Computed values

DFT-r2SCAN gives ZnBa2AsP in Ima2 a harmonic mean of the directional hole effective masses of 0.493 m₀, a highest Gamma-point phonon wavenumber of the calculated cell of 242.8 cm^-1 and a mixing enthalpy with respect to Ibam Ba2ZnAs2 and Ibam Ba2ZnP2 of 2.883 meV/atom.
DFT-PBEsol gives chalcopyrite zinc tin diarsenide (ε_biax = -1% in the (001) plane) a wavenumber of the lowest-lying optical phonon at the Brillouin zone centre (negative if imaginary) of 58.23 cm^-1.
HISS predicts that BeCdSSe in P3m1 has an average volume per atom of 20.9 Å3/atom.
DFT-r2SCAN gives Fe2Ba3S6 in I4/mmm (remark: not the ground state; without LO-TO splitting) an ω_max(Γ) of 369 cm^-1.
DFT (LDA) gives Cu4YSi2 in I4/mmm a density of states within about 0.2 eV of the Fermi energy of 0.299 states/eV per atom.
GAM gives HfBaN2 in P4/nmm an average volume per atom of 18.4 Å3/atom.
r2SCAN+rVV10 gives W4Se5Te3 in P3m1 ([1-100] axis strained uniaxially by +3%) (remark: without LO-TO splitting) an ω_max(Γ) of 296 cm^-1.
DFT-r2SCAN predicts that RbCsHOCl in P1 (ε_biax = +1.5% in the (001) plane) has a computed band-gap energy of 3.74 eV.
HSEsol+SOC gives ZnTi2Mg in P4mm a density of states within about 0.2 eV of the Fermi energy of 0.503 states/eV per atom and a ⟨vF⟩ of 4.294 10⁵ m/s.
DFT-r2SCAN predicts that Al2NP in Pmc2_1 has a wavenumber of the lowest-lying optical phonon at the Brillouin zone centre (negative if imaginary) of 148.5 cm^-1, an average lattice thermal conductivity at room temperature of 62.49 W m⁻¹ K⁻¹ and a lattice thermal conductivity (κxx + κyy + κzz)/3 at room temperature with one isotope per element of 62.51 W m⁻¹ K⁻¹.
SevenNet-0 (machine-learned potential) gives Li2Al in Cmcm an average volume per atom of 16.3 Å3/atom.
vdW-DF3-opt1 predicts that LaHBrI in P6_3mc has a me* of 0.93 m₀.